formula & space group & method & calculated bandgap [eV] \\
\hline
MgGeSbAs & C2 & PBEsol0 & 1.46 \\